{"formula": "CoMgLa₂Ca", "sg": "P4/mmm", "xc": "r2SCAN", "remark": "metallic, and in good metals electrons carry most of the heat", "bulk/shear modulus ratio": 1.93, "longitudinal speed of sound [km/s]": 3.80, "vt [km/s]": 2.10, "average speed of sound [km/s]": 2.34, "Debye temperature TD [K]": 224, "minimum lattice thermal conductivity [W m-1 K-1]": 0.46}
{"formula": "NpPa₃Rb₄S₁₂", "sg": "Im3̄m", "xc": "r2SCAN+rVV10", "convex hull distance ΔE_hull [meV atom⁻¹]": 33, "cohesion energy [eV/atom]": 5.01, "density ρ [g/cm³]": 4.83, "spin-orbit-corrected formation energy per atom [eV/atom]": -1.737}
{"formula": "GaMgYLa", "sg": "F4̄3m", "xc": "r2SCAN", "remark": "metallic, and in good metals electrons carry most of the heat", "bulk/shear modulus ratio": 1.59, "longitudinal speed of sound [km/s]": 4.27, "vt [km/s]": 2.50, "average speed of sound [km/s]": 2.77, "Debye temperature TD [K]": 276, "minimum lattice thermal conductivity [W m-1 K-1]": 0.58}
{"formula": "Cr₂CeB₆", "sg": "Immm", "xc": "r2SCAN", "absorptive part of the interband relative permittivity at 0.5 eV": 71, "absorptive part of the interband relative permittivity at 0.75 eV": 69, "absorptive part of the interband relative permittivity at 1 eV": 46, "absorptive part of the interband relative permittivity at 1.25 eV": 33, "absorptive part of the interband relative permittivity at 1.5 eV": 28, "absorptive part of the interband relative permittivity at 2 eV": 19}
{"formula": "V₂Ba₃O₃S₄", "sg": "P6₃", "xc": "r2SCAN", "electron mass m* in the basal (ab) plane [m_e]": 39, "me* along c [m_e]": 1.8}
{"formula": "ScIn2", "sg": "Cmmm", "xc": "r2SCAN", "remark": "metallic, and in good metals electrons carry most of the heat", "electronic part of the thermal conductivity at 300 K derived from the electrical resistivity via the W–F law [W m-1 K-1]": 39, "bulk/shear modulus ratio": 1.68, "longitudinal speed of sound [km/s]": 4.27, "vt [km/s]": 2.46, "average speed of sound [km/s]": 2.73, "Debye temperature TD [K]": 288, "minimum lattice thermal conductivity [W m-1 K-1]": 0.64}
{"formula": "ScY₄Te₅", "sg": "I4/m", "xc": "r2SCAN+rVV10", "N_4d(EF) of Y in states/(eV·Y atom)": 0.94, "N_3d(EF) of Sc in states/(eV·Sc atom)": 1.36, "N_5s(EF) of Te in states/(eV·Te atom)": 0.009, "N_5p(EF) of Te in states/(eV·Te atom)": 0.083}
{"formula": "Ru₂LuBa₃O₉", "sg": "P6₃/mmc", "xc": "r2SCAN", "shear modulus μ [GPa]": 62.6, "elastic modulus [GPa]": 162, "negative ratio of transverse to axial strain": 0.30, "density ρ [g/cm³]": 7.22, "bulk modulus [GPa]": 134, "universal anisotropic index": 0.17}
{"formula": "MgFeRhPt", "sg": "F-43m", "xc": "r2SCAN", "absorptive part of the interband relative permittivity at 0.5 eV": 34, "absorptive part of the interband relative permittivity at 0.75 eV": 24, "absorptive part of the interband relative permittivity at 1 eV": 24, "absorptive part of the interband relative permittivity at 1.25 eV": 28, "absorptive part of the interband relative permittivity at 1.5 eV": 27, "absorptive part of the interband relative permittivity at 2 eV": 22}
{"formula": "Rb2NaHfOF5", "sg": "I4mm", "xc": "r2SCAN", "convex hull distance ΔE_hull [meV atom⁻¹]": 17, "cohesion energy [eV/atom]": 5.00, "density ρ [g/cm³]": 4.91, "spin-orbit-corrected formation energy per atom [eV/atom]": -3.384}
{"formula": "Co₂CaN₂", "sg": "I4/mcm", "xc": "r2SCAN", "V/N [Å3/atom]": 13.7}
{"formula": "Zn₂Ru₄HfGe", "sg": "P4/mmm", "xc": "r2SCAN", "DOS at the Fermi level [per eV per atom]": 0.73}
{"formula": "SnBa₂Te₄", "sg": "P2₁/m", "xc": "r2SCAN+rVV10", "barycentre of the filled part of the Te 5s band referenced to the valence band edge Ev [eV]": -10.51, "Te 5p orbital occupancy per atom": 4.9, "barycentre of the filled part of the Te 5p band referenced to the valence band edge Ev [eV]": -1.86}
{"formula": "PdCo₂FeN", "sg": "P4/mmm", "xc": "r2SCAN", "bulk modulus [GPa]": 212}
{"formula": "Fe₃ScGe₂", "sg": "P6/mmm", "xc": "r2SCAN", "shortest Fe–Ge distance [Å]": 2.45, "shortest Sc–Ge distance [Å]": 2.93}
{"formula": "Sr₅BaTe₆", "sg": "C2/m", "xc": "r2SCAN+rVV10", "single-crystal elastic constant C46 [GPa]": 10.8}